Li2CuO2 (lithium copper oxide) (Immm, #71), (010) facet, 7.4 Å slab by GGA-PBEsol → density of states within about 0.2 eV of the Fermi level 0.652 states/eV per atom